DFT results

LiCoSeS in I212121
functional: r2SCAN meta-GGA
magnetic moment: 0.0 μ_B/atom

B5CHf3 in P-62m
functional: r2SCAN meta-GGA
V/N: 10 Å³ per atom